Computed values

half-Heusler DyNiSb was studied in r2SCAN + spin-orbit coupling (remark: The undoped crystal's own electrons and holes change the coefficient by 10 μV/K or more up to 10¹⁹ per cm³ at 600 K and up to 10²⁰ at 900 K, and the second set's often at heavier doping and lower temperature too. Those values hang on the gap, and on giving electrons and holes the same relaxation time. In the DFT code and without spin-orbit coupling, HSE06 gives these bands a gap of 0.45 eV), where its n$_i$(300 K) equals 1.8e+16 cm⁻³, its n$_i$(600 K) equals 2.6e+18 cm⁻³ and its n$_i$(900 K) equals 1.7e+19 cm⁻³.

Within r²SCAN, CuGa$_2$AsSe$_2$ in Cmc2$_1$ (remark: signs depend on the cell's orientation) is found to have a piezoelectric strain constant d15 of 1.8 pC/N, a piezoelectric strain constant d24 of 7.9 pC/N, a piezoelectric strain constant d31 of 0.4 pC/N, a piezoelectric strain constant d32 of 1.2 pC/N and a piezoelectric strain constant d33 of -4.8 pC/N.

HoP$_5$ in P2$_1$/m was studied in r²SCAN, where its vibrational free energy at 50 K equals 50 meV/atom, its vibrational free energy at 100 K equals 48 meV/atom, its vibrational free energy at 200 K equals 35 meV/atom, its vibrational free energy at 298 K equals 14 meV/atom, its vibrational free energy at 600 K equals -91 meV/atom and its vibrational free energy at 1000 K equals -287 meV/atom.

Ge$_2$TeS$_2$ in Cc was studied in r2SCAN and r2SCAN+rVV10 (remark: signs depend on the cell's orientation), where its r$_{62}$^ion equals 6.39 pm/V, its r$_{21}$^ion equals 7.37 pm/V, its r$_{11}$^ion equals 6.59 pm/V, its r$_{53}$^ion equals -0.49 pm/V, its r$_{31}$^ion equals 0.45 pm/V and its r$_{13}$^ion equals -0.77 pm/V.

Sn$_4$OF$_6$ in P2$_1$2$_1$2$_1$ was studied in r²SCAN, where its largest thickness-shear coupling k² equals 2.2 %, its maximum clamped-film piezoelectric constant e$_{31}$,f equals 0.24 C m⁻² and its largest energy harvesting figure of merit e$_{31}$,f²/ε equals 0.41 GPa.

Sc$_3$SiSe$_2$ in C2/c was studied in r²SCAN, where its root-mean-square displacement of Sc along one axis at 0 K equals 0.047 angstrom, its root-mean-square displacement of Si along one axis at 0 K equals 0.048 angstrom and its root-mean-square displacement of Se along one axis at 0 K equals 0.040 angstrom.

Sm$_2$O$_2$S in P-3m1 was studied in r²SCAN, where its static dielectric constant equals 13.3.

Within r²SCAN, MgScO(BO3) in Pnma is found to have an rms displacement u$_{rms}$ of B along [100] at T = 298 K of 0.069 angstrom, an rms displacement of B along the b axis at 298 K of 0.074 angstrom, a r.m.s. amplitude of thermal vibration of B along the c-axis at T = 298 K of 0.065 angstrom, an rms displacement u$_{rms}$ of O along [100] at T = 298 K of 0.073 angstrom, an rms displacement of O along the b axis at 298 K of 0.087 angstrom and a r.m.s. amplitude of thermal vibration of O along the c-axis at T = 298 K of 0.077 angstrom.